Crystal  Symmetry  Method  Result
monoclinic W₃Al₂GeSi₃  C2, no. 5  DFT-r2SCAN  mean Bader charge (W) -0.57 e; mean Bader charge (Al) 1.92 e; mean Bader charge (Ge) -0.27 e; mean Bader charge (Si) -0.62 e
La2NiSb2  P63/mmc  r2SCAN+rVV10  mean Bader charge (La) 1.56 e; mean Bader charge (Ni) -0.50 e; mean Bader charge (Sb) -1.31 e
orthorhombic CoNiGa₃  Imma, no. 74  DFT-r2SCAN  mean Bader charge (Co) -0.39 e; mean Bader charge (Ni) -0.48 e; mean Bader charge (Ga) 0.29 e
hexagonal zirconium dialuminide (ZrAl₂)  P6₃/mmc, no. 194  DFT-r2SCAN  mean Bader charge (Zr) 0.95 e; mean Bader charge (Al) -0.47 e
cubic La₇Sb  Fm3̄m, no. 225  DFT-r2SCAN  mean Bader charge (La) 0.25 e; mean Bader charge (Sb) -1.77 e
hexagonal TiV₂  P6₃/mmc, no. 194  DFT-r2SCAN  mean Bader charge (Ti) 1.08 e; mean Bader charge (V) -0.54 e
orthorhombic MnGaSe₃  Cmc2₁, no. 36  r2SCAN+rVV10  mean Bader charge (Mn) 1.19 e; mean Bader charge (Ga) 1.06 e; mean Bader charge (Se) -0.75 e
monoclinic Al₉Si₂O₁₆(BO₃)  Cm, no. 8  DFT-r2SCAN  mean Bader charge (Al) 2.59 e; mean Bader charge (Si) 3.34 e; mean Bader charge (B) 2.43 e; mean Bader charge (O) -1.71 e
tetragonal CrPdPt₂  P4/mmm, no. 123  DFT-r2SCAN  mean Bader charge (Cr) 1.15 e; mean Bader charge (Pd) -0.13 e; mean Bader charge (Pt) -0.51 e
rhombohedral Pt₂CuSi₄  R3̄m, no. 166  DFT-r2SCAN  mean Bader charge (Pt) -1.88 e; mean Bader charge (Cu) 0.02 e; mean Bader charge (Si) 0.94 e
orthorhombic La₅Sn₂Ge  Pbam, no. 55  DFT-r2SCAN  mean Bader charge (La) 1.19 e; mean Bader charge (Sn) -1.98 e; mean Bader charge (Ge) -2.01 e
C12H18CuN4O4  P21  r2SCAN+rVV10  mean Bader charge (N) -1.23 e; mean Bader charge (H) 0.23 e; mean Bader charge (Cu) 1.08 e; mean Bader charge (C) 0.40 e; mean Bader charge (O) -1.27 e
hexagonal PtInGa  P6̄2m, no. 189  DFT-r2SCAN  mean Bader charge (Pt) -1.32 e; mean Bader charge (In) 0.80 e; mean Bader charge (Ga) 0.52 e
triclinic C₁₀H₈Cl₂N₂O₃S₂Sb₂  P1̄, no. 2  r2SCAN+rVV10  mean Bader charge (N) -0.74 e; mean Bader charge (H) 0.13 e; mean Bader charge (Sb) 1.74 e; mean Bader charge (C) 0.14 e; mean Bader charge (O) -0.89 e; mean Bader charge (S) -0.19 e
orthorhombic La₂Pd₃Au  Fmmm, no. 69  DFT-r2SCAN  mean Bader charge (La) 1.63 e; mean Bader charge (Pd) -0.79 e; mean Bader charge (Au) -0.90 e
Li2AuGa  F-43m  DFT-r2SCAN  mean Bader charge (Li) 0.85 e; mean Bader charge (Au) -1.62 e; mean Bader charge (Ga) -0.09 e